Simulation summary

* Ag2AsSe3 in Imm2: r2SCAN+D4 density of states within about 0.2 eV of the Fermi level 0.433 states/eV per atom
* MgWRh2 in P4/mmm: WC density of states within about 0.2 eV of the Fermi level 0.608 states/eV per atom, mean Fermi velocity 5.577 10⁵ m/s
* Pd6AuZn2 in Fmmm: r2SCAN meta-GGA density of states within about 0.2 eV of the Fermi level 0.478 states/eV per atom
* (001)-oriented TaCo2B4 surface in Immm, film 6.2 angstroms in thickness: DFT-LDA density of states within about 0.2 eV of the Fermi level 0.672 states/eV per atom
* (100)-oriented Ga3NPSb surface in Imm2, film 5.5 angstroms in thickness: r2SCAN+D3(BJ)-ATM density of states within about 0.2 eV of the Fermi level 0.158 states/eV per atom
* CoSe2 in P-3m1: TM density of states within about 0.2 eV of the Fermi level 0.589 states/eV per atom, mean Fermi velocity 4.344 10⁵ m/s
* WPt5Cu4 in P4/mmm: HSE06 hybrid DFT density of states within about 0.2 eV of the Fermi level 0.409 states/eV per atom
* Ti2RhSi2 in C2/m: DFT-LDA density of states within about 0.2 eV of the Fermi level 0.699 states/eV per atom
* Ti2MoAl3 in Cmmm: HSE06 hybrid DFT density of states within about 0.2 eV of the Fermi level 0.554 states/eV per atom
* (110)-oriented Mn3FeNi2 surface in P4/mmm, film 6.0 angstroms in thickness: HISS density of states within about 0.2 eV of the Fermi level 0.209 states/eV per atom, spin polarisation near the Fermi level 19.78 %, largest spin moment on one atom 4.221 μB
* (11-20)-oriented eta-Ti3N2 surface, film 7.5 angstroms in thickness: HSE06 hybrid DFT density of states within about 0.2 eV of the Fermi level 0.411 states/eV per atom
* (11-20)-oriented Y2PTe surface in R-3m, film 8.1 angstroms in thickness: GAM density of states within about 0.2 eV of the Fermi level 0.525 states/eV per atom
* (100)-oriented Cu5Ge surface in C2/m, film 3.8 angstroms in thickness: HSE12s density of states within about 0.2 eV of the Fermi level 0.225 states/eV per atom
* (100)-oriented HfPTe surface in Immm, film 10.8 angstroms in thickness: DFT-LDA density of states within about 0.2 eV of the Fermi level 0.242 states/eV per atom
* (100)-oriented Zr2Sn surface in Pnma, film 8.9 angstroms in thickness: DFT (PBEsol) density of states within about 0.2 eV of the Fermi level 1.205 states/eV per atom
* (110)-oriented Mg4ZrAg5 surface in P4/mmm, film 9.0 angstroms in thickness: DFT (PBEsol) (remark: doubtful) density of states within about 0.2 eV of the Fermi level 0.593 states/eV per atom